crystal	symmetry	case	theory	remark	result
h-BN-like ZnO with 25% Be substitution on the cation sublattice, layers constrained to be planar	-	in-plane lattice fixed to that of wurtzite (0001) at +3% biaxial strain, one Zn36Be12O48 special quasirandom structure	r2SCAN meta-GGA	not checked against measurements	lattice constant a 3.190 Å; unit-cell edge c 4.740 Å
hexagonal GaN	-	pair made of an interstitial H atom and Li incorporated on the Ga sublattice, charge +1, spin 1, about Cs symmetry, nucleus: Ga with 4 N at 1.93 to 1.95 Å, 1.95 Å from the atom with the most spin, mean of 2 alike, the lower in isotropic coupling's size of 2 such	r2SCAN on HSE06 geometries	the isotropic part lacks core polarization; in a test radical the isotropic part was over 25% off the all-electron value	A_iso(⁶⁹Ga) -49.7 MHz; axial hyperfine coupling constant b of ⁶⁹Ga (with A∥ = a + 2b) 0.96 MHz
one HCl molecule on free-standing monolayer h-BN with a triangular 16-atom hole (ten B and six N) whose 12 rim atoms are replaced by O	-	relaxed defect with distinct sides, one designated upper	rev-vdW-DF2 on r2SCAN+rVV10 geometries	r2SCAN+rVV10 missed its lab check on the few such cases measured	E_ads in the upper-side physisorption well (negative = bound) -0.300 eV
aqueous Si–N bond cleavage in Si(OH)2F-NHSiH3 (Si3N4 cluster model) by H2O with the assistance of NH3	-	3 additional explicit water molecules, 1 M etchant, associative pathway, not the lowest path found	ωB97M-V/SMD//B3LYP-D4	this method missed its lab check; a structure keeps a stray imaginary mode; ωB97M-V's Si-N barriers are far below those from measured etch rates	activation free energy at 25 °C (largest rise from the reactants or any earlier minimum) 36.7 kJ/mol
hydrogen-terminated silicon (110) with one Si-H bond per top-layer atom	-	etch step H2O2(g) → H2O (near the surface, with no covalent bond to it) + O (on the site's own Si and its neighbour H), with the surface's Si-H (the named bond) parted (the first reaction of H2O2 near the Si-H end group's bond of (*Si)(*SiH)2SiH), lateral cell size: 1.25 nm²	RPBE//r2SCAN+rVV10	not checked against measurements	E_ads of the reactant (negative if bound) 0.08 eV; relative energy of the product (separated reactants = 0) -3.82 eV
amorphous indium-gallium oxide (2:1 In:Ga)	-	O atom (neighbours In at 2.03 Å (which has 5 O), In at 2.07 Å (6 O), In at 2.10 Å (6 O)), melt-quench model no. 4, without defects, 1 eV smearing, energy calibration from the experimental ZnO peak position	r2SCAN with a full core hole	such values missed their lab check; a learned potential made the glass	photon energy at which the O K-edge absorption cross section first reaches 0.25 Mb 531.41 eV; spectral centroid E_c of the oxygen K-edge absorption in the range 528 to 548 eV 538.31 eV; E_peak (O K-edge XAS, peak 1 of 3) 532.8 eV; position of the 2nd of 3 oxygen K-edge absorption peaks 539.3 eV; oxygen K-edge NEXAFS peak position (3rd peak out of 3) 541.0 eV
amorphous In-Ga oxide (In:Ga = 1:2)	-	O atom (neighbours Ga at 1.82 Å (which has 4 O), Ga at 1.83 Å (4 O), In at 2.55 Å (5 O); 2.4 Å from the defect) at interstitial H (charge -1; as H on metal; nearest metals Ga at 1.8 Å, In at 2.0 Å, In at 2.1 Å, Ga at 3.0 Å and Ga at 3.6 Å)	HSE06 on r2SCAN geometries	such values missed their lab check; a learned potential made the glass; usually not the lowest form at this charge	oxygen-17 quadrupolar coupling C_Q 6.36 MHz; EFG asymmetry parameter η 0.48
amorphous indium-zinc oxide (2:1 In:Zn)	-	O atom (bonded to 3 In and 1 Zn; 3.10 Å from the defect) at an O vacancy with one H 2.5 Å away (charge -1; as H on metal; the missing O was bonded to 4 In; the metals nearest to the vacant site are In at 1.6 Å, In at 1.9 Å, In at 2.4 Å, In at 2.6 Å and Zn at 3.6 Å)	r2SCAN meta-GGA	not checked against measurements; a learned potential made the glass; it may ionize in a larger cell; metals trap two of the electrons, and in HSE06 such forms are almost never as stable as charge +1; without the cell's charged background, about 0.2 eV higher per unit of positive charge; with the core hole its sign may differ	initial-state O 1s binding energy relative to the average for oxygen in the defect-free film -0.42 eV; O 1s BE shift (initial state only, same atom, defective minus pristine) -0.12 eV
Al/Al(111), single adatom at an A-type step with alternating Al and Mg edge atoms	-	-	transition-state theory on r2SCAN+rVV10	this method missed its lab check on barriers; the adatom is metastable, as it's lower once it enters or rearranges the surface; the added element's arrangement is assumed; the prefactor is assumed, and may be tenfold off	edge-diffusion jump rate per path along the base of the step at 25 °C 9.3e+06 s⁻¹; edge-diffusion jump rate per path along the base of the step at 100 °C 1.2e+08 s⁻¹; edge-diffusion jump rate per path along the base of the step at 250 °C 2.4e+09 s⁻¹; edge-diffusion jump rate per path along the base of the step at 400 °C 1.2e+10 s⁻¹
Si–C bond cleavage by aqueous HF2⁻ in the low-k organosilicate cluster model Si(OH)3-CH3	-	1 additional explicit water molecule(s), etchant 1 mol/L, associative pathway	PBE0-D3(BJ)/SMD//B3LYP-D4	this method missed its lab check; B3LYP-D4 and ωB97M-V disagree, so the saddle may be misplaced; with so few waters the barrier may be far off	activation free energy at 25 °C (largest rise from the reactants or any earlier minimum) 153.0 kJ/mol; log10(k_Eyring/s⁻¹) per bond at 25 °C with 1 mol/L etchant -14.0
α-quartz SiO2	P3221	C on O's site next to interstitial K, charge +1, spin 1, about C1 symmetry, nucleus: Si with 4 O at 1.61 to 1.62 Å, 4.32 Å from the atom with the most spin	HSE06 hybrid DFT	the isotropic part lacks core polarization	²⁹Si Fermi contact term -3.90 MHz; axial spin-dipolar term b of the ²⁹Si A-tensor (A∥ = a_iso + 2b) -0.45 MHz
reaction Ir(C2H4)2(acac)* → Ir(CH3C(O)CC(CH3)O)(C2H4)2* + H* on Ir(211) precovered with 2.2 B per nm²	-	1.82 nm² cell, acac: acetylacetonate	harmonic transition-state theory on rev-vdW-DF2	this method missed its lab check on clean surfaces' barriers; it may split as it lands; may be too fast, as any rise to the separated fragments isn't counted	log10 of the forward rate constant in s⁻¹ at 200 °C 9.2; log10 of the forward rate constant in s⁻¹ at 300 °C 9.8; log10 of the forward rate constant in s⁻¹ at 400 °C 10.3